Calculated properties

Calculations on B$_5$N$_3$Sb$_2$ (#44) with PET-OMAD-S (machine-learned potential) yield a softest optical mode frequency at q = 0 (negative if unstable) of 59.37 cm^-1.
Calculations on TaMnRu2 (P4/mmm) with PBEsol yield a C12 of 128.6 GPa, a C13 of 214.2 GPa, a C33 of 369.3 GPa, a C44 of 151.4 GPa, a largest local magnetic moment (spin contribution) of 3.320 μB and a Voigt-Reuss-Hill Poisson ratio ν$_{VRH}$ of 0.297.
With HSE06, we obtain for WNb$_2$ (#139) (remark: without LO-TO splitting) a highest-frequency Γ mode without LO–TO splitting of 237 cm^-1.
Calculations on BiOF (bismuthyl fluoride) (#166) (cell parameters taken from ErOF) with PBEsol yield an average nearest-neighbor distance ⟨d$_{NN}$⟩ of 2.270 Å and an average of the 8 shortest interatomic distances from the Bi site of 2.320 Å.